Simulation summary

With r²SCAN+rVV10, we obtain for Ag8Se in I4/mmm a bulk modulus K of 104 GPa.

Calculations on Rh4Sn3As in Pm with r²SCAN yield a bulk modulus K of 140 GPa.

Calculations on NaPd2Te3 in R-3m with r²SCAN yield a bulk modulus K of 28 GPa.

Calculations on PaHfCo2 in I4/mmm with r²SCAN yield a bulk modulus K of 127 GPa.

With r²SCAN, we obtain for FePt2 in I4/mmm a bulk modulus K of 234 GPa.

With r²SCAN, we obtain for Fe7InN2 in Fm-3m a bulk modulus K of 194 GPa.

Calculations on Pd4Cu5Sb in P-1 with r²SCAN yield a bulk modulus K of 160 GPa.

With r²SCAN+rVV10, we obtain for ordered Bi2Te1.5Se1.5 in R3m a bulk modulus K of 31 GPa.

Calculations on Ba9Nb2O(CN2)N8 in P-1 with r²SCAN yield a bulk modulus K of 60 GPa.

With r²SCAN, we obtain for Mg2IrCu3 in R-3m a bulk modulus K of 131 GPa.

Calculations on CaGa2S4 in Cccm with r²SCAN yield a bulk modulus K of 44 GPa.

With r²SCAN+rVV10, we obtain for SrPt3O6 in Cmmm a bulk modulus K of 208 GPa.

With r²SCAN, we obtain for MnCoGa in P4/mmm a bulk modulus K of 123 GPa.

With r²SCAN, we obtain for MgGa2 in Pbam a bulk modulus K of 61 GPa.

Calculations on G-phase Nb6Co16Ge7 with r²SCAN yield a bulk modulus K of 208 GPa.

Calculations on LaAuO2 in R-3m with r²SCAN yield a bulk modulus K of 106 GPa.

Calculations on monoclinic arsenic(III) selenide in P21/c with r²SCAN+rVV10 yield a bulk modulus K of 21 GPa. Experiment gives As2Se3 (amorphous) a bulk modulus of 14.37 GPa (298 K, adiabatic).

With r²SCAN+U, we obtain for CdMnSnO4 in P4122 a bulk modulus K of 143 GPa.

With r²SCAN, we obtain for GaOF in P41212 a bulk modulus K of 93 GPa.

With r²SCAN+rVV10, we obtain for InAs3Se6 in P21/m a bulk modulus K of 26 GPa.

Calculations on Nd5Mg in R32 with r²SCAN+rVV10 yield a bulk modulus K of 35 GPa.

With r²SCAN, we obtain for Zr4InC2 in Cmcm a bulk modulus K of 151 GPa.

With r²SCAN, we obtain for Na2Pd2Sb in C2/c a bulk modulus K of 42 GPa.

Calculations on Ca3MnO4 in R-3m with r²SCAN yield a bulk modulus K of 127 GPa.